DFT results

GGA-PBE gives hexagonal S2 Se2 Sn1 W1 in P-6m2 a DOS near EF (about ±0.2 eV) of 0.288 states/eV per atom. GGA-PBEsol predicts that tetragonal Si9 Sn1 in I-4 has a formation enthalpy of 0.0 eV atom⁻¹. r2SCAN+D3(BJ) gives orthorhombic Mo3 S6 Te2 W1 in Imm2 (-3% (010) biaxial strain) (remark: doubtful: the gap is so narrow that the bands may be inverted) a harmonic average of the effective mass of holes over crystal directions of 1.593 m0. GGA-PBEsol gives cubic Bi1 O3 Sc1 in Pm-3m (using the BiRuO3 cell parameters) a mean nearest-neighbour (NN) spacing of 2.124 Å and an avg. NN distance at the Sc site (6 neighbors) of 1.961 Å.